Computed values

Nb2BAs (P63/mmc, #194)
functional: GGA-PBEsol
resistivity at 300 K of a square wire 8 nm wide: 26.8 μΩ cm

AuBaLiSb2 (P4/nmm, #129)
functional: GGA-PBEsol
resistivity at 300 K of a square wire 8 nm wide: 54.1 μΩ cm